Simulation summary

Calculations on Ta3P5 (space group Cmcm) (+3% biaxial strain in the (010) plane, other dimensions held) with DFT-LDA yield a DOS near E_F (about ±0.4 eV) of 0.516 states/eV per atom.

Calculations on YNi3ZnAl (space group P2/m) (on the lattice of CaNi3ZnAl) with DFT-LDA yield a calculated bandgap of 0.00 eV.

With DFT (r2SCAN), we obtain for MgZnSi2O6 (space group I222) a formation energy from the elements of -2.73 eV atom⁻¹.

Calculations on ZrSn3S8 (space group R-3m) with r2SCAN+rVV10 (remark: doubtful: it includes the strain energy of another functional's geometry) yield a formation energy from the elements of -0.84 eV atom⁻¹.

With DD-r2SCANH, we obtain for Zn4SSe2Te (space group Cm) a calculated bandgap of 2.36 eV.

With DFT (PBEsol), we obtain for Mg2ScCu (space group F-43m) (on the lattice of Mg2ScPd) a calculated bandgap of 0.00 eV.

Calculations on titanium nitride (space group Pm-3m) with DFT-LDA yield a DOS near E_F (about ±0.2 eV) of 0.754 states/eV per atom and a largest on-site spin moment of 0.000 μ_B.

Calculations on SnHfSi2O8 (space group Cmm2) with DFT (PBEsol) yield a conduction-band effective mass of 0.36 m₀.

With PET-MAD-S 1.6 (machine-learned potential), we obtain for La2C2N4ClF (space group Pm) a cell volume per atom of 15.3 Å³ per atom.

Calculations on CdZn4S3Te2 (space group R3m) (+0.75% biaxial strain in the (11-20) plane) with hybrid DFT (HSE06) (remark: without LO-TO splitting) yield a top zone-centre optical mode of 326 1/cm.

With DFT-LDA, we obtain for Na2InGaSe4 (space group I-42m) a cell volume per atom of 27.1 Å³ per atom.

With DFT (PBEsol), we obtain for ZnAl2Se3S (space group Cm) a cell volume per atom of 22.6 Å³ per atom.

Calculations on Ta5V (space group P4/mmm) with DFT (PBEsol) (remark: without LO-TO splitting) yield a top zone-centre optical mode of 208 1/cm.

Calculations on TiHfSSe3 (space group P3m1) with BEEF-vdW yield a cell volume per atom of 25.1 Å³ per atom.

Calculations on BiInF4 (space group C2/c) with DFT (r2SCAN) yield a conduction-band effective mass of 0.61 m₀.

With hybrid DFT (HSE06), we obtain for Ta6C5 (space group C2/m) a formation energy from the elements of -0.79 eV atom⁻¹.